Calculated properties

Formula; Space group; Case; Functional; Remark; Lowest-formation-energy charge state in the dislocation core, EF at midgap [e]; Most stable charge state in the bulk with the Fermi level at mid-gap [e]; Charge transition level ε(0/-2) at the dislocation core, relative to the bulk VBM [eV]; (+1/0) transition level above the bulk valence band maximum for the defect in bulk material [eV]
GaAs; F-43m; interstitial Ni at the Ga core of the perfect 60° dislocation, Burgers vector 1/2⟨110⟩, line along ⟨110⟩, glide plane (111), core structure: glide set, with a 5/7 ring and a single period, one defect per 16.0 Å of line; HSE06 on r2SCAN geometries; not checked against measurements; 0.00; 0.00; 1.02; 0.60